Computed values

DFT-LDA run on a (101) superlattice of rutile TiO2 and GeO2, 2 and 2 cation planes in turn, stress-free, space group P21/c (remark: not checked against measurements) finished: theoretical band gap = 2.01 eV
GGA-PBEsol run on zinc blende AlN with Be on 8.33% of the cation sites and Zr on 8.33% of the cation sites, stress-free, one quasi-random Al40Be4Zr4N48 cell (remark: the same calculation in HSE06 missed its lab check) finished: theoretical band gap (counting any defect levels) = 2.45 eV
r²SCAN+rVV10 run on polar o-ZrO₂ with 6.25% of the cations replaced by Ba and 3.12% of the O sites left vacant as compensation, film constrained in plane to the (001) net of the polar phase, biaxially strained by 0%, own lowest-energy orientation, alloy modeled by one Zr₃₀Ba₂O₆₂ SQS (remark: not checked against measurements) finished: theoretical band gap (counting any defect levels) = 4.15 eV
HSE06 on r²SCAN+rVV10 geometries run on polar Pca2₁ phase of ZrO₂ with 3.12 cat.% Sc and Cl on 1.56% of anion sites, stress-free, one Zr₃₁ScO₆₃Cl SQS, homogeneous ferroelectric reversal along the tetragonal-mediated path finished: theoretical band gap (at the transition state) = 5.55 eV
GGA-PBEsol run on non-polar Pbcn phase of HfO₂ with 3.12% of the cations replaced by Si and 3.12% by Ce, zero external stress, random alloy modelled by one Hf₃₀SiCeO₆₄ SQS (remark: not checked against measurements) finished: theoretical band gap (counting any defect levels) = 2.25 eV
DFT-LDA run on antipolar Pbca-HfO₂ with 3.12% of the host cations replaced by lanthanum and 3.12% by phosphorus, zero external stress, random alloy modelled by one Hf₃₀LaPO₆₄ SQS (remark: not checked against measurements) finished: theoretical band gap (counting any defect levels) = 3.83 eV
HSE06 on r²SCAN+rVV10 geometries run on orthorhombic (oIII, Pca2_1) Hf₀.₅Zr₀.₅O₂ with 1.56% of its oxygen sites left vacant without charge compensation, (001) epitaxial film, 0% biaxial strain, alloy modeled by one Hf₁₆Zr₁₆O₆₃ SQS, polarization reversal of 32 formula units along the lowest path found without constraints finished: theoretical band gap (at the transition state) = 2.49 eV
r²SCAN+rVV10 run on AbBcBbA BcCaCcB-stacked bilayer WSi₂N₄ with parallel layer orientation, out-of-plane pressure of 2 GPa, stacking labeled bottom to top, anions in uppercase (remark: not checked against measurements) finished: theoretical band gap = 2.02 eV
rev-vdW-DF2 run on a parallel bilayer of MgBr2 on SnSe2 in AbC AbC stacking, sites lettered from the bottom, anions in capitals, strained to a common lattice (remark: not checked against measurements) finished: theoretical band gap = 0.71 eV
HSE run on cadmium-doped wurtzite ZnS (33.3% of cation sites), zero external stress, random alloy modelled by one Zn₃₂Cd₁₆S₄₈ SQS (remark: this method missed its lab check) finished: theoretical band gap (counting any defect levels) = 2.83 eV
HSE06 on r²SCAN+rVV10 geometries run on scandium-doped Hf₀.₂₅Zr₀.₇₅O₂, antipolar orthorhombic phase (Pbca), 6.25% of cation sites doped, 1.56% of oxygen sites vacant as compensation, zero external stress, random alloy modelled by one Zr₂₃Hf₇Sc₂O₆₃ SQS (remark: not checked against measurements) finished: theoretical band gap (counting any defect levels) = 5.08 eV
r²SCAN+rVV10 run on tetragonal (P42/nmc) Hf0.5Zr0.5O2 with Sc on 6.25% of the cation sites and H on 3.12% of the anion sites, stress-free, one quasi-random Hf15Zr15Sc2O62H2 cell (remark: not checked against measurements) finished: theoretical band gap (counting any defect levels) = 4.36 eV
HSE06 on r²SCAN+rVV10 geometries run on zinc blende GaN with Mg on 16.7% of the cation sites and Ta on 8.33% of the cation sites, stress-free, one quasi-random Ga36Mg8Ta4N48 cell (remark: this method missed its lab check) finished: theoretical band gap (counting any defect levels) = 2.06 eV
optB86b-vdW run on a bilayer of SnSSe (S-Sn-Se from the bottom) on SnSe2 in AbC BcA stacking, sites lettered from the bottom, anions in capitals, strained to a common lattice (remark: not checked against measurements) finished: theoretical band gap = 0.29 eV
HSE06 on r²SCAN+rVV10 geometries run on zinc blende Zn0.67Mg0.33O with uncompensated vacancies on 4.17% of the O sites, stress-free, one quasi-random Zn32Mg16O46 cell (remark: this method missed its lab check) finished: theoretical band gap (counting any defect levels) = 2.67 eV
optB86b-vdW run on bilayer of GaSe-type Ga2SSe (S-Ga-Ga-Se from the bottom) on GaSe in AbbA BccB stacking, stacking listed bottom to top, anions in uppercase, layers strained to a common in-plane lattice constant (remark: not checked against measurements) finished: theoretical band gap = 1.47 eV
optB86b-vdW run on parallel bilayer of GaSe-type AlSe on GaSe in AbbA BccB stacking, stacking listed bottom to top, anions in uppercase, layers strained to a common in-plane lattice constant (remark: not checked against measurements) finished: theoretical band gap = 1.63 eV
GGA-PBEsol run on polar o-Hf₀.₅Zr₀.₅O₂ with 6.25% of the cations replaced by Ca and 3.12% of the O sites left vacant as compensation, film constrained in plane to the (001) net of the polar phase, biaxially strained by 0%, own lowest-energy orientation, alloy modeled by one Hf₁₅Zr₁₅Ca₂O₆₂ SQS (remark: not checked against measurements) finished: theoretical band gap (counting any defect levels) = 3.55 eV
HSE06 on r²SCAN+rVV10 geometries run on wurtzite GaN alloyed with Mg and Ti at 8.33% and 8.33% of the cation sites, respectively, (0001) epitaxial film, -2% biaxial strain, alloy modeled by one Ga₄₀Mg₄Ti₄N₄₈ SQS, polarization reversal of 48 formula units along the lowest path found without constraints finished: theoretical band gap (at the transition state) = 3.16 eV
GGA-PBEsol run on non-polar Pbcn phase of Hf₀.₅Zr₀.₅O₂ with 6.25% of the cations replaced by Al and 6.25% by Ta, film constrained in plane to the (001) net of the polar phase, biaxially strained by -2%, own lowest-energy orientation, alloy modeled by one Hf₁₄Zr₁₄Al₂Ta₂O₆₄ SQS (remark: not checked against measurements) finished: theoretical band gap (counting any defect levels) = 4.07 eV
DFT-LDA run on t-phase Hf₀.₅Zr₀.₅O₂ (P42/nmc) doped with 6.25% La (cation-site basis) and 3.12% Cl (anion-site basis), zero external stress, random alloy modelled by one Hf₁₅Zr₁₅La₂O₆₂Cl₂ SQS (remark: not checked against measurements; the tetragonal cell is distorted, and is tetragonal only on average) finished: theoretical band gap (counting any defect levels) = 3.79 eV
HSE06 on r²SCAN+rVV10 geometries run on monoclinic P21/c Hf₀.₅Zr₀.₅O₂ co-doped with Ge (3.12%) and Ti (3.12%) on the cation sublattice, zero external stress, random alloy modelled by one Hf₁₅Zr₁₅GeTiO₆₄ SQS (remark: not checked against measurements) finished: theoretical band gap (counting any defect levels) = 4.69 eV
HSE06 on r²SCAN+rVV10 geometries run on Hf₀.₅Zr₀.₅O₂:C in the monoclinic P21/c phase, C on 1.56% of the anion sublattice, compensating V_O on 1.56% of sites, zero external stress, random alloy modelled by one Hf₁₆Zr₁₆CO₆₂ SQS (remark: not checked against measurements) finished: theoretical band gap (counting any defect levels) = 3.69 eV
HSE06 on r²SCAN+rVV10 geometries run on tetragonal (P42/nmc) Hf₀.₅Zr₀.₅O₂ co-doped with 9.38 at.% Ga and 9.38 at.% P (cation basis), zero external stress, random alloy modelled by one Hf₁₃Zr₁₃Ga₃P₃O₆₄ SQS (remark: not checked against measurements; the tetragonal cell is distorted, and is tetragonal only on average) finished: theoretical band gap (counting any defect levels) = 5.42 eV